Pca2₁ HfO2, biaxially strained (-3%) (101) film, monodomain state, direction 1 the long axis and direction 3 the polar axis, with P measured from fluorite by LDA (remark: not checked against measurements) → piezoelectric modulus d33,f of a laterally clamped film along the surface normal -5.16 pm/V
a C dangling bond (backed by three Si) near the interface of SiO2 on the polar faces of 4H-SiC, 0.8 Å into the 4H-SiC from interface 2, the C face, (000-1), of 4H-SiC against SiO2, total charge 0, reaction: C-H → bare C + H in a nearby bond by HSE06 + transition-state theory with a kT/h prefactor (remark: one path at one site in one model; this method missed its lab check) → base-10 logarithm of the zero-point-corrected forward rate in s⁻¹ at 125 °C -30.9, base-10 logarithm of the zero-point-corrected forward rate in s⁻¹ at 400 °C -12.8, log10 kr (s⁻¹, ZPE-corrected, T = 125 °C) 10.5, log10 kr (s⁻¹, ZPE-corrected, T = 400 °C) 11.7
wurtzite ZnO, P(Zn), q = +3, defect density 1×10²⁰ cm⁻³, without phonon-carrier scattering, orientational average by HSE06 (partly with r2SCAN force constants) + T-matrix and Boltzmann transport (remark: the same calculation in r2SCAN missed its lab check on dopants that give free carriers; the defect's scattering is probably a little low) → phonon thermal conductivity at 300 K with mean free paths limited to 20 nm by boundary scattering 6.90 W m-1 K-1, phonon thermal conductivity at 300 K with mean free paths limited to 100 nm by boundary scattering 10.5 W m-1 K-1, phonon thermal conductivity at 300 K with mean free paths limited to 1000 nm by boundary scattering 15.9 W m-1 K-1
bare tungsten(110), reaction MoOF4 → MoF4* + O* at a full inhibitor layer of (dimethylamino)trimethylsilane (bound by SiMe3(NMe2) → SiC5H14N* + ½ H2; 2.0 per nm²), less one molecule per cell,, 1.48 nm² surface unit cell by rev-vdW-DF2//r2SCAN+rVV10 (remark: not checked against measurements) → ΔE_rxn (separated reactants → adsorbed products) -4.70 eV
the first transition state in the aqueous cleavage of the Si-O bond of Si(OSiH3)(OH)2-OSiH3 (a cluster model of SiO2) by OH⁻ with N(CH3)4⁺, 3 further explicit waters, etchant at 1 mol/L, its parts already together, associative path; at this point: Si-O forms and H transfer by ωB97M-V/SMD//B3LYP-D4 → WBI of the Si–O bond to the leaving group 0.68, intrinsic atomic orbital (IAO) charge on the Si center 1.88 e, partial charge on the leaving oxygen from intrinsic atomic orbital analysis -1.01 e, Wiberg index for the partially formed Si-O bond 0.20
CdTe in F-43m, antiphase boundary on (110), after sliding sideways from the ideal structure, repeated every 30 Å by TASK on r2SCAN geometries (remark: not checked against measurements) → computed bandgap narrowing 0.950 eV, VBM shift relative to the perfect crystal 0.600 eV, conduction band offset relative to the perfect crystal (positive upward) -0.350 eV
gas-phase dissociative ionization e⁻ + InMe(SiH3) → InMe⁺ + SiH3 + 2 e⁻ by r2SCAN-D4//ωB97X-D3(BJ) (remark: not checked against measurements) → thermodynamic threshold energy at 0 K 8.39 eV
the reaction SiCl4* → SiCl3* + Cl* on Cu(111) by r2SCAN+rVV10//rev-vdW-DF2 (remark: not checked against measurements) → surface reaction energy ΔE, each adsorbate in its own cell -1.01 eV
Nb in Im-3m, unsupported Ø 1.06 nm nanowire with [100] axial orientation, made, 16 atoms per unit cell, T = 300 K, transport along the wire axis, projected onto atomic spheres by r2SCAN (remark: magnetic here, unlike the bulk, perhaps spuriously; another spin state competes; the k-mesh may miscount a channel) → G_undercoordinated/G_total (ballistic) 86.0 %
cyclo[CH2CH2CH2CH2CH2] adsorbed on Al-terminated γ-TiAl(110) by r2SCAN+rVV10//rev-vdW-DF2 (remark: the same calculation in rev-vdW-DF2 missed its lab check on binding energies; the slab's lower magnetic state isn't used) → Gibbs free energy change on adsorption (harmonic) at 200 °C and 10 Pa 0.78 eV, Gibbs free energy change on adsorption (harmonic) at 300 °C and 10 Pa 1.00 eV, Gibbs free energy change on adsorption (harmonic) at 400 °C and 10 Pa 1.22 eV
P42/nmc-phase Hf0.5Zr0.5O2 with 6.25% Gd and 6.25% Ga cation substitution, compensated by vacancies on 3.12% of the O sites, 0 GPa, Hf14Zr14Gd2Ga2O62 quasirandom supercell, single configuration by LDA (remark: not checked against measurements) → mean electronic dielectric constant 5.24
amorphous SiO2 with 4.1×10¹⁴ OH/cm², reaction ethanedithiol → C2H5S2* + H* (by S-H scission, opening one of the surface's Si-O bonds; ethanedithiol = 1,2-ethanedithiol), 1.45 nm² surface unit cell by r2SCAN+rVV10 (remark: not checked against measurements; one patch of a glass that a learned potential made; the slab has a lower form) → ΔE_rxn (separated reactants → adsorbed products) -0.52 eV
electron-impact fragmentation of AlH2(AsH3) gas into the anion AlH2⁻ and the cation AsH3⁺ by ωB97M-V//ωB97X-D3(BJ) (remark: not checked against measurements) → thermodynamic threshold energy at 0 K 8.98 eV
low-density amorphous InGaZnO4 (5.53 g/cm³), O atom (neighbours Zn at 1.95 Å (which has 4 O), Zn at 1.95 Å (4 O), Zn at 2.02 Å (4 O), Zn at 2.04 Å (4 O); 3.45 Å from the defect) at an O vacancy (charge 0; the missing O was bonded to 1 In, 1 Ga and 1 Zn; nearest metals Zn at 1.4 Å, Ga at 1.7 Å, In at 1.9 Å, Zn at 2.8 Å and Zn at 3.4 Å) by HSE06 ΔSCF on r2SCAN geometries (remark: not checked against measurements; a learned potential made the glass) → oxygen 1s core-level binding energy minus its mean value in the film without defects -0.01 eV
fluorinated monoclinic-phase ZrO2(001), 7.5 bridging F per nm², after adsorbing 5.6 HF per nm², reaction HF(g) → HF(surface, split or whole), surface unit cell of 1.07 nm² by RPBE//r2SCAN+rVV10 (remark: not checked against measurements; a rebuilt layer, which a real surface needn't reach) → mean differential reaction energy over the range from zero to this coverage -0.74 eV, mean energy change of the reaction on going from 3.7 nm⁻² to this coverage -0.42 eV
amorphous Ga-Zn mixed oxide with a molar Ga-to-Zn ratio of 5:1, Zn atom (bonded to 4 O; 3.14 Å from the defect) at an O vacancy holding two H (charge +2; as one H on metal and a hydroxyl; the missing O was bonded to 3 Ga; nearest metals Ga at 1.8 Å, Ga at 1.9 Å, Ga at 2.2 Å, Ga at 3.4 Å and Ga at 3.7 Å) by r2SCAN (remark: not checked against measurements; a learned potential made the glass; without the cell's charged background, about 0.2 eV higher per unit of positive charge; with the core hole its sign may differ) → ΔEB(Zn 1s, initial state) with respect to the pristine-film Zn average 0.54 eV, initial-state chemical shift of the Zn 1s XPS binding energy from the same atom's defect-free value 0.23 eV